First-principles data

anti-aligned ZrSe2 bilayer in the AbC AcB registry, site letters run upward, anions uppercase, external field D/ε0 measured along the upward normal, nuclei fixed, step = V_above − V_below in vacuum once the external field's own potential is taken out | HSE06 on r²SCAN+rVV10 geometries (remark: not checked against measurements) | electrostatic potential difference at -2 V/nm (above minus below, excluding the applied field's own drop) -1994.6 mV | electrostatic potential difference at 0 V/nm (above minus below, excluding the applied field's own drop) 55.4 mV | electrostatic potential difference at 2 V/nm (above minus below, excluding the applied field's own drop) 2106.2 mV
4-layer stack of InSe in AbbA BccB AbbA BccB stacking, site letters run upward, anions uppercase, external field D/ε0 measured along the upward normal, nuclei fixed, step = V_above − V_below in vacuum once the external field's own potential is taken out | LDA (remark: not checked against measurements) | electrostatic potential difference at -2 V/nm (above minus below, excluding the applied field's own drop) -5881.1 mV | electrostatic potential difference at -1 V/nm (above minus below, excluding the applied field's own drop) -2945.0 mV | electrostatic potential difference at -0.4 V/nm (above minus below, excluding the applied field's own drop) -1185.5 mV | electrostatic potential difference at 0 V/nm (above minus below, excluding the applied field's own drop) -12.6 mV | electrostatic potential difference at 0.4 V/nm (above minus below, excluding the applied field's own drop) 1160.5 mV | electrostatic potential difference at 1 V/nm (above minus below, excluding the applied field's own drop) 2920.0 mV
3-layer MoS2 with AbA BcB CaC stacking, site letters run upward, anions uppercase, external field D/ε0 measured along the upward normal, nuclei fixed, step = V_above − V_below in vacuum once the external field's own potential is taken out | rev-vdW-DF2 (remark: not checked against measurements) | electrostatic potential difference at -2 V/nm (above minus below, excluding the applied field's own drop) -3267.9 mV | electrostatic potential difference at -1 V/nm (above minus below, excluding the applied field's own drop) -1695.0 mV | electrostatic potential difference at -0.4 V/nm (above minus below, excluding the applied field's own drop) -753.8 mV | electrostatic potential difference at 0 V/nm (above minus below, excluding the applied field's own drop) -126.3 mV | electrostatic potential difference at 0.4 V/nm (above minus below, excluding the applied field's own drop) 501.3 mV | electrostatic potential difference at 1 V/nm (above minus below, excluding the applied field's own drop) 1442.4 mV
3-layer H-MoTe2 with AbA CaC AbA stacking, site letters run upward, anions uppercase, external field D/ε0 measured along the upward normal, nuclei fixed, step = V_above − V_below in vacuum once the external field's own potential is taken out | rev-vdW-DF2 (remark: not checked against measurements) | electrostatic potential difference at -2 V/nm (above minus below, excluding the applied field's own drop) -3838.1 mV | electrostatic potential difference at -1 V/nm (above minus below, excluding the applied field's own drop) -1918.7 mV | electrostatic potential difference at -0.4 V/nm (above minus below, excluding the applied field's own drop) -767.6 mV | electrostatic potential difference at 0 V/nm (above minus below, excluding the applied field's own drop) 0.0 mV | electrostatic potential difference at 0.4 V/nm (above minus below, excluding the applied field's own drop) 767.6 mV | electrostatic potential difference at 1 V/nm (above minus below, excluding the applied field's own drop) 1918.8 mV
bilayer WSi2N4 in the parallel AbBcBbA BcCaCcB configuration, site letters run upward, anions uppercase, external field D/ε0 measured along the upward normal, nuclei fixed, step = V_above − V_below in vacuum once the external field's own potential is taken out | r²SCAN+rVV10 (remark: not checked against measurements) | electrostatic potential difference at -2 V/nm (above minus below, excluding the applied field's own drop) -2928.8 mV | electrostatic potential difference at -1 V/nm (above minus below, excluding the applied field's own drop) -1397.5 mV | electrostatic potential difference at -0.4 V/nm (above minus below, excluding the applied field's own drop) -478.8 mV | electrostatic potential difference at 0 V/nm (above minus below, excluding the applied field's own drop) 133.7 mV | electrostatic potential difference at 0.4 V/nm (above minus below, excluding the applied field's own drop) 746.3 mV | electrostatic potential difference at 1 V/nm (above minus below, excluding the applied field's own drop) 1665.1 mV
AbA-BcB stacking configuration of an R-type WS2-on-MoS2 bilayer, sites lettered from the bottom, anions in capitals, strained to a common lattice, in an applied vertical field D/ε0, positive upward, atoms held fixed, steps are vacuum above minus below, without the applied field's own drop | HSE06 on r²SCAN+rVV10 geometries (remark: not checked against measurements) | electrostatic potential difference at -2 V/nm (above minus below, excluding the applied field's own drop) -2044.0 mV | electrostatic potential difference at 0 V/nm (above minus below, excluding the applied field's own drop) -24.8 mV | electrostatic potential difference at 2 V/nm (above minus below, excluding the applied field's own drop) 1995.3 mV
a parallel bilayer of GaSe in AbbA BccB stacking, sites lettered from the bottom, anions in capitals, in an applied vertical field D/ε0, positive upward, atoms held fixed, steps are vacuum above minus below, without the applied field's own drop | rev-vdW-DF2 (remark: not checked against measurements) | electrostatic potential difference at -2 V/nm (above minus below, excluding the applied field's own drop) -2772.9 mV | electrostatic potential difference at -1 V/nm (above minus below, excluding the applied field's own drop) -1398.5 mV | electrostatic potential difference at -0.4 V/nm (above minus below, excluding the applied field's own drop) -574.4 mV | electrostatic potential difference at 0 V/nm (above minus below, excluding the applied field's own drop) -24.8 mV | electrostatic potential difference at 0.4 V/nm (above minus below, excluding the applied field's own drop) 524.8 mV | electrostatic potential difference at 1 V/nm (above minus below, excluding the applied field's own drop) 1348.9 mV